Simulation summary

PET-OMAD-S (machine-learned potential) predicts that an aluminum-on-silicon substitution (Al_Si) in C2SiW (space group P63mc) (1 out of 8) has a substitution energy of 0.4 eV.
DFT-PBE gives a sulfur-on-bromine substitution (S_Br) in antiperovskite BrNa3O (1 out of 8) a substitution energy of 2.1 eV.
DFT-PBE gives W substituting for Ti in rock-salt TiN (space group Fm-3m) (1 in 16) (remark: doubtful: it includes the strain energy of another functional's geometry) a substitution energy of 3.4 eV.
PBE+D3 predicts that a bromine-on-selenium substitution (Br_Se) (site 1 of 2) in S3Se2Sn4Te3 (space group Pm) (1 out of 4) has a substitution energy of -0.8 eV.
SevenNet-0 (machine-learned potential) gives a platinum-on-copper substitution (Pt_Cu) in MoSi2-type CuHf2 (1-in-9 doping, with -0.8% equibiaxial strain parallel to (001)) a substitution energy of -1.7 eV.
PET-OMAD-S (machine-learned potential) predicts that a lead-on-aluminum substitution (Pb_Al) in Al2Ga4NP5 (space group C2) (1 out of 6) has a substitution energy of 2.6 eV.
AM05 gives a copper-on-chromium substitution (Cu_Cr) in CrN3Sr3 (space group P63/m) (1 out of 4) (remark: doubtful: it includes the strain energy of another functional's geometry) a substitution energy of 3.0 eV.
DFT-PBE predicts that a manganese-on-gallium substitution (Mn_Ga) (site 2 of 2) in Ga2N3Y (space group P3m1) (1 out of 8) has a substitution energy of 1.1 eV.
MACE-MPA-0 (machine-learned potential) gives Sb substituting for Nb in NbSnS2Se2 (space group P3m1) (1 in 4) (remark: doubtful: it includes the strain energy of another functional's geometry) a substitution energy of 2.0 eV.
DFT-PBEsol predicts that a phosphorus-on-germanium substitution (P_Ge) (site 3 of 9) in Ge3Sn (space group P3m1) (1 out of 27) (remark: doubtful) has a substitution energy of 0.5 eV.
DFT-PBEsol predicts that a nitrogen-on-oxygen substitution (N_O) (6-fold site) in HfO6Sr2Zr (space group I4/m) (1 out of 24) has a substitution energy of 5.7 eV.
MS2 predicts that Sb substituting for S in Cd3SSe2 (space group P-3m1) (1 in 4) (remark: doubtful: it includes the strain energy of another functional's geometry) has a substitution energy of 2.1 eV.
DFT-PBE predicts that indium at a substitutional site (In_Si) in Si-II (1 out of 48) (remark: doubtful: it includes the strain energy of another functional's geometry) has a substitution energy of 0.7 eV.
DFT-r2SCAN gives a gallium-on-cadmium substitution (Ga_Cd) in wurtzite CdS (1 out of 18) a substitution energy of 1.0 eV.
PBE+D3(BJ) gives an antimony-on-selenium substitution (Sb_Se) (site 3 of 3) in Mo2SSe3 (space group P3m1) (1 out of 12) a substitution energy of 1.9 eV.
DFT-PBE gives Co substituting for Ru (8-fold site) in Hf3Ru2 (space group P-3) (1 in 12) a substitution energy of -0.3 eV.
LAK gives a lead-on-tantalum substitution (Pb_Ta) (3-fold site) in N3NbTa2 (space group P-6) (1 out of 12) (remark: doubtful: it includes the strain energy of another functional's geometry) a substitution energy of 6.1 eV.
DFT-PBE gives a tantalum-on-tungsten substitution (Ta_W) in MoO6W (space group P4mm) (1-in-4 doping, with -1.5% equibiaxial strain parallel to (001)) (remark: doubtful) a substitution energy of -0.5 eV.
DFT-r2SCAN gives Pb substituting for Ga in In3GaAs4 (space group R3m) (1 in 4) a substitution energy of 1.1 eV.
MACE-MPA-0 (machine-learned potential) predicts that a boron-on-germanium substitution (B_Ge) in GeN4Si2 (space group I-42d) (1 out of 4) has a substitution energy of -0.1 eV.
DFT-PBE gives a manganese-on-zirconium substitution (Mn_Zr) in C5Ta4Zr (space group R-3m) (1 out of 4) a substitution energy of 3.6 eV.
SevenNet-0 (machine-learned potential) gives a silver-on-strontium substitution (Ag_Sr) in O6SnSr2Ti (space group I4/m) (1 out of 8) a substitution energy of 6.7 eV.
PET-OMat-S (machine-learned potential) gives I substituting for Te (site 2 of 3) in Sc2TeSe (space group P3m1) (1 in 9) (remark: doubtful: it includes the strain energy of another functional's geometry) a substitution energy of 0.9 eV.
PET-MAD-S 1.6 (machine-learned potential) gives a chlorine-on-carbon substitution (Cl_C) in CHf2N2Ti (space group P3m1) (1 out of 4) a substitution energy of 2.2 eV.
DFT-PBE predicts that a tungsten-on-tantalum substitution (W_Ta) in HfMoSi6Ta (space group P2) (1 out of 4) (remark: doubtful: it includes the strain energy of another functional's geometry) has a substitution energy of 0.7 eV.
MACE-MPA-0 (machine-learned potential) gives a bismuth-on-molybdenum substitution (Bi_Mo) in MoS4Ti (space group P-6m2) (1 out of 4) (remark: doubtful: it includes the strain energy of another functional's geometry) a substitution energy of 4.9 eV.
DFT (LDA) gives In substituting for Ge in B20 CoGe (space group P213) (1 in 16) (remark: doubtful: it includes the strain energy of another functional's geometry) a substitution energy of 1.0 eV.
DFT-PBE predicts that a gallium-on-zinc substitution (Ga_Zn) (next to 2 S and 2 Se) in S2SeZn3 (space group Imm2) (1 out of 15) (remark: doubtful: it includes the strain energy of another functional's geometry) has a substitution energy of 1.4 eV.
DFT (LDA) predicts that P substituting for S (site 1 of 3) in NbWS3Te (space group P3m1) (1 in 12) (remark: doubtful: it includes the strain energy of another functional's geometry) has a substitution energy of 1.8 eV.
PBEsol+D3(BJ) gives a gallium-on-germanium substitution (Ga_Ge) in GeLi2S4Sr (space group I-42m) (1-in-4 doping, with +0.8% equibiaxial strain parallel to (001)) (remark: doubtful: it includes the strain energy of another functional's geometry) a substitution energy of 0.8 eV.
DFT-PBEsol predicts that Ge substituting for Al (site 1 of 2) in Ga3AlAs4 (space group Cm) (1 in 4) has a substitution energy of 1.4 eV.
r²SCAN+rVV10 gives a cobalt-on-platinum substitution (Co_Pt) in pyrite-type As2Pt (1 out of 8) (remark: doubtful: it includes the strain energy of another functional's geometry) a substitution energy of 1.3 eV.